Computed values

According to detailed balance with unit sticking on RPBE//rev-vdW-DF2, Hacac adsorbed on Al-terminated Ni2Al3(10-11) (Hacac: acetylacetone (enol)) (remark: the same calculation in rev-vdW-DF2 missed its lab check on binding energies) has a common logarithm of the desorption rate coefficient k_des in s⁻¹ at 200 °C of 4.3, a common logarithm of the desorption rate coefficient k_des in s⁻¹ at 300 °C of 6.9 and a common logarithm of the desorption rate coefficient k_des in s⁻¹ at 400 °C of 8.8. At the detailed balance with unit sticking on RPBE//rev-vdW-DF2 level, EtCpH adsorbed on Al-terminated NiAl(100) (EtCpH: 1-ethylcyclopentadiene) (remark: the same calculation in rev-vdW-DF2 missed its lab check on binding energies) shows a common logarithm of the desorption rate coefficient k_des in s⁻¹ at 200 °C of 5.5, a common logarithm of the desorption rate coefficient k_des in s⁻¹ at 300 °C of 7.9 and a common logarithm of the desorption rate coefficient k_des in s⁻¹ at 400 °C of 9.6.